Relaxed structures from a DFT study of a regular Si-N bond near the interface of nitrided SiO2 on the polar faces of 4H-SiC

They can include metastable forms and reference structures, such as a clean host or a free molecule. Learned potentials proposed many of the starting structures, and made any amorphous part.

A reaction's end (C83H5N13O62Si122), relaxed in HSE06:
285
Lattice="11.0972 0 0 -0.4268 11.089 0 -0.4669 -0.38 26.8402" pbc="T T T"
C 7.969 0.689 0.564
C 2.035 2.062 0.721
C 3.298 7.298 0.723
C 0.266 8.015 0.696
C 10.218 2.926 0.809
C 6.36 6.476 0.78
N 6.637 3.422 0.888
C 1.203 5.097 0.91
N 8.38 8.811 0.914
N 5.404 9.544 0.906
N 10.537 10.989 0.917
N 4.918 1.277 0.953
N 4.085 4.307 1.01
N 2.435 10.245 0.971
N 9.409 6.041 1.089
Si 9.729 1.159 1.33
Si 8.991 4.313 1.279
Si 5.039 7.837 1.322
Si 10.058 9.31 1.315
Si 7.102 10.003 1.284
Si 1.569 0.332 1.375
Si 6.559 1.775 1.38
Si 3.734 2.573 1.382
Si 0.802 3.342 1.441
Si 8.081 7.113 1.433
Si 2.006 8.567 1.354
Si 4.101 10.707 1.403
Si 5.711 4.772 1.481
Si 2.905 5.543 1.471
Si -0.066 6.363 1.536
C 9.678 1.145 3.221
C 6.689 1.849 3.248
C 8.811 4.118 3.19
C 4.994 7.768 3.23
C 10.124 9.251 3.227
C 7.123 10.033 3.208
C 1.573 0.385 3.263
C 3.705 2.588 3.275
C 0.75 3.344 3.305
C 5.841 4.816 3.319
C 2.876 5.578 3.335
C 7.972 7.075 3.3
C 1.994 8.502 3.255
C 4.135 10.717 3.285
C -0.092 6.319 3.374
Si 8.398 2.379 3.841
Si 6.268 0.134 3.901
Si 3.282 0.866 3.908
Si 0.296 1.616 3.891
Si 5.413 3.081 3.913
Si 2.451 3.837 3.932
Si 10.541 4.578 3.899
Si 7.553 5.337 3.893
Si 4.579 6.064 3.933
Si 9.689 7.551 3.925
Si 6.694 8.303 3.885
Si 3.707 9 3.895
Si 0.721 9.745 3.889
Si 8.833 10.497 3.857
Si 1.603 6.803 3.96
C 6.272 0.142 5.794
C 3.285 0.876 5.799
C 0.297 1.613 5.78
C 8.406 2.369 5.752
C 5.425 3.095 5.795
C 2.445 3.84 5.811
C 10.536 4.574 5.787
C 7.555 5.327 5.784
C 4.581 6.065 5.811
C 1.592 6.799 5.835
C 9.683 7.548 5.806
C 6.69 8.289 5.786
C 3.708 9.004 5.796
C 0.725 9.741 5.785
C 8.831 10.488 5.76
Si 1.576 0.376 6.403
Si 9.681 1.123 6.381
Si 6.707 1.868 6.41
Si 3.723 2.603 6.419
Si 0.728 3.342 6.404
Si 8.826 4.091 6.395
Si 5.854 4.825 6.421
Si 2.877 5.567 6.432
Si -0.134 6.309 6.411
Si 7.974 7.052 6.417
Si 4.993 7.787 6.432
Si 2.005 8.521 6.442
Si 10.113 9.267 6.417
Si 7.126 10.004 6.414
Si 4.137 10.732 6.422
C 1.579 0.371 8.281
C 9.683 1.113 8.264
C 6.706 1.868 8.301
C 3.731 2.608 8.294
C 0.731 3.345 8.287
C 8.823 4.094 8.27
C 5.848 4.825 8.31
C 2.878 5.566 8.305
C -0.138 6.312 8.288
C 7.977 7.047 8.311
C 4.989 7.781 8.319
C 2.002 8.519 8.334
C 10.115 9.267 8.309
C 7.123 10 8.305
C 4.136 10.732 8.316
Si -0.123 -0.097 8.931
Si 7.984 0.635 8.93
Si 4.996 1.371 8.937
Si 2.031 2.085 8.884
Si 10.088 2.844 8.858
Si 7.13 3.597 8.932
Si 1.16 5.102 8.889
Si 9.264 5.808 8.929
Si 6.27 6.549 8.946
Si 8.408 8.776 8.938
Si 5.417 9.5 8.949
Si 4.144 4.331 8.951
Si 3.285 7.284 8.963
Si 0.287 8.027 8.953
Si 2.425 10.243 8.96
C 2.042 2.073 10.744
C 10.081 2.84 10.707
C 1.163 5.113 10.749
C -0.114 -0.091 10.836
C 7.985 0.639 10.826
C 4.99 1.371 10.831
C 7.136 3.602 10.826
C 9.269 5.804 10.831
C 6.272 6.548 10.84
C 8.411 8.783 10.83
C 5.41 9.488 10.847
C 4.146 4.333 10.857
C 3.276 7.275 10.866
C 0.275 8.022 10.86
C 2.419 10.235 10.867
Si 0.728 3.34 11.138
Si 9.705 1.15 11.431
Si 6.698 1.878 11.436
Si 8.863 4.068 11.433
Si 7.988 7.052 11.433
Si 7.116 10.005 11.45
Si 1.585 0.401 11.5
Si 3.702 2.605 11.459
Si 5.864 4.826 11.478
Si 2.842 5.545 11.491
Si -0.124 6.28 11.487
Si 4.983 7.755 11.494
Si 1.98 8.5 11.486
Si 10.114 9.286 11.472
Si 4.137 10.731 11.46
C 0.731 3.332 12.862
C 9.724 1.176 13.329
C 6.681 1.889 13.304
C 7.997 7.063 13.297
C 7.106 10.014 13.335
C 4.133 10.716 13.348
C 3.684 2.617 13.366
C 8.901 4.053 13.351
C 5.905 4.835 13.392
C 2.822 5.505 13.428
C -0.131 6.255 13.44
C 4.966 7.724 13.414
C 1.963 8.488 13.37
C 10.108 9.317 13.382
C 1.587 0.422 13.487
Si 6.252 0.166 13.938
Si 0.355 1.845 13.886
Si 8.404 2.361 13.92
Si 2.207 3.738 13.879
Si -0.376 4.385 13.89
Si 7.665 5.336 13.919
Si 3.68 8.986 13.925
Si 8.799 10.559 13.939
Si 3.331 0.893 13.999
Si 5.419 3.131 13.986
Si 9.675 7.587 13.953
Si 6.698 8.269 13.964
Si 4.551 5.963 14.055
Si 1.563 6.735 14.082
Si 0.714 9.747 14.063
C 0.73 3.302 15.175
H 6.714 8.266 15.444
O 7.966 5.458 15.53
O 3.482 8.945 15.547
O 3.637 0.975 15.622
O 8.385 2.193 15.559
O 8.545 10.744 15.572
N 6.297 0.417 15.68
N 5.372 3.107 15.747
O 4.553 5.675 15.696
N 9.507 7.78 15.667
N 0.734 9.431 15.807
N 1.631 6.801 15.861
Si 7.917 0.758 16.184
Si 5.053 1.47 16.283
H 0.714 3.273 16.262
Si 2.127 8.444 16.282
Si 8.998 6.322 16.427
Si 5.019 4.495 16.733
O 10.369 5.449 16.695
Si -0.617 8.779 16.692
Si 0.614 6.264 17.18
O 6.135 5.17 17.709
O 0.029 7.689 17.719
O 7.907 0.865 17.763
O 3.934 3.931 17.842
O 8.236 6.76 17.752
O 2.576 8.447 17.811
O 9.787 9.703 17.823
O 4.903 1.515 17.899
Si 6.893 6.335 18.527
O 1.157 5.664 18.61
O 5.978 7.66 18.701
O 0.297 0.658 18.828
Si 4.007 2.584 18.753
O 2.525 1.99 18.972
Si 10.028 10.478 19.214
Si 7.629 0.372 19.265
O 6.044 10.322 19.318
Si 2.47 8.857 19.352
O 2.085 10.425 19.395
Si 1.732 0.743 19.578
Si 5.543 8.825 19.738
O 9.015 -0.244 19.77
O 7.456 5.792 19.935
Si 0.686 6.378 20.032
O 3.953 8.764 19.969
O 7.417 1.713 20.137
O 10.148 6.198 20.128
O 1.434 7.839 20.083
O 4.637 2.78 20.219
O -0.368 9.825 20.561
Si 8.817 5.493 20.759
O 8.934 3.864 20.863
O 1.42 0.874 21.175
O 6.207 8.44 21.151
Si 7.924 2.683 21.339
O 1.189 5.68 21.411
Si 5.138 2.598 21.74
Si 0.218 10.683 21.832
O 6.556 3.366 21.898
O 7.628 10.386 22.139
O 5.452 1.063 22.173
O 8.586 6.089 22.235
O 8.639 1.805 22.501
Si 6.625 9.185 22.502
O 3.998 3.109 22.747
O 10.533 0.044 22.779
O 1.271 9.921 22.802
Si 8.974 0.298 22.997
Si 1.297 5.779 23.016
O 5.355 9.807 23.274
O 7.359 8.133 23.433
Si 5.301 0.226 23.548
O 1.851 4.362 23.527
Si 7.759 6.586 23.508
O 2.354 6.907 23.475
O 6.426 5.688 23.705
O -0.076 6.108 23.788
O 3.743 0.202 23.88
Si 3.196 3.653 24.027
Si 2.046 10.354 24.165
O 8.609 -0.053 24.555
O 4.599 7.308 24.694
O 6.154 0.86 24.796
O 4.216 4.665 24.771
Si 5.302 5.856 24.84
O 8.663 6.537 24.827
Si 3.002 7.519 24.812
O 2.571 9.05 24.935
O 1.528 0.134 25.135
O 2.668 2.531 25.064
O -0.025 2.17 25.192
Si 10.146 6.052 25.152
O 8.316 2.29 25.361
Si 7.621 0.806 25.522
O 9.99 4.465 25.504
Si 1.441 1.657 25.682
Si 9.763 2.894 25.839
O 6.097 5.826 26.239
O 2.568 6.713 26.158
O -0.257 7.16 26.157
H 6.292 3.142 26.724
H 0.79 4.741 26.662
H 7.847 4.036 26.832
